Simulation summary

According to DFT-PBEsol, Be4Te3S [P-43m] has a largest normal-mode wavenumber at the simulation cell's Brillouin-zone center of 567.3 cm-1 and a mixing energy relative to BeTe and BeS in the F-43m structure of 65.98 meV atom⁻¹. At the DFT-PBEsol level, Sn4SbAs3 [Pm-3m] shows a largest normal-mode wavenumber at the simulation cell's Brillouin-zone center of 167.3 cm-1. At the DFT-PBEsol level, Ag [Fm-3m] shows a largest normal-mode wavenumber at the simulation cell's Brillouin-zone center of 175.8 cm-1, a νH of 0.364, a speed of sound (longitudinal, polycrystalline) of 3.933 km s⁻¹, a polycrystalline shear wave velocity of 1.817 km s⁻¹ and a Debye temperature from elastic wave velocities of 238.8 K. Measurements on it find a Poisson's ratio of 0.38 (fcc), a longitudinal speed of sound of 3650 m/s (298 K), a transverse speed of sound of 1610 m/s (298 K) and a Debye temperature of 215 K (representative value). At the DFT-PBEsol level, B1 HfC shows a largest normal-mode wavenumber at the simulation cell's Brillouin-zone center of 585.2 cm-1, a νH of 0.202, a speed of sound (longitudinal, polycrystalline) of 6.269 km s⁻¹, a polycrystalline shear wave velocity of 3.830 km s⁻¹ and a Debye temperature from elastic wave velocities of 546.9 K. Measurements on HfC (Fm-3m) find a Poisson's ratio of 0.18 (298 K) and a Debye temperature of 552 K (NaCl type, from elastic constants).